Within r²SCAN+rVV10, the ligand transfer F* + Sn(acac)2 → acac* + SnF(acac), which hands acac to a top In atom (originally bonded to 3 O and 3 F) on fluorinated bixbyite In2O3(111), with 3.4 F per nm² (1.78 nm² cell) (remark: the product has a lower form) is found to have an equilibrium length of the newly formed O-In bond in the optimized product structure of 2.23 Å.